Simulation summary

A chlorine-for-sulfur substitution (Cl_{S}) in Pt3SSe5 [P3m1, no. 156] (site fraction 1/4) was studied in PET-OMat-S (machine-learned potential) (remark: doubtful: it includes the strain energy of another functional's geometry), where its substitution energy equals 0.01 eV.

Within LDA, an yttrium-for-hafnium substitution (Y_{Hf}) in C15 HfW2 [Fd-3m, no. 227] (site fraction 1/8) (remark: doubtful: it includes the strain energy of another functional's geometry) is found to have a substitution energy of 1.07 eV.

Within PBE, a carbon-for-nitrogen substitution (C_{N}) in sinoite (disilicon dinitride oxide) (site fraction 1/16) is found to have a substitution energy of 3.46 eV.

Mn substituting for Fe in C15 LuFe2 [Fd-3m] (1 in 16) was studied in PET-OMat-S (machine-learned potential), where its substitution energy equals 0.23 eV.

Within PBEsol, Si substituting for Ga (site 4 of 7) in Ga7As3PSb3 [P1] (1 in 14) (remark: doubtful: it includes the strain energy of another functional's geometry) is found to have a substitution energy of 0.91 eV.

Within PET-OMat-S (machine-learned potential), an iodine-for-selenium substitution (I_{Se}) in NbSSe [P-6m2, no. 187] (site fraction 1/8) (remark: doubtful: it includes the strain energy of another functional's geometry) is found to have a substitution energy of 0.16 eV.

A tin-for-indium substitution (Sn_{In}) in InGaAsSb [R3m, no. 160] (site fraction 1/7) was studied in optB88-vdW (remark: doubtful: it includes the strain energy of another functional's geometry), where its substitution energy equals 0.28 eV.

Within PBE, K substituting for Ca in Ca2Ge [I4/mmm] (under +1.5% of biaxial strain in the (001) plane, 1 in 16) is found to have a substitution energy of 1.78 eV.